Simulation summary

NiCuAl (space group I4mm) (+2% biaxial strain in the (100) plane) was studied in PBE, where its volume equals 12 Å^3/atom.

Ta4GeAlC2 (space group P-6m2) was studied in PBE, where its density equals 12.20 g/cm3, its mean nearest-neighbour (NN) spacing equals 2.343 angstrom, its unit-cell parameter a equals 3.161 angstrom, its unit-cell edge length c equals 13.33 angstrom and its mean bond length between the Ta site and its 3 nearest neighbours equals 2.194 angstrom.

TaNb3As2P2 (space group Pmm2) (+2.4% uniaxial strain along [001]) was studied in AM05, where its volume equals 17 Å^3/atom.

YInGa2O6 (space group R3) was studied in PBEsol, where its ε(0) equals 16.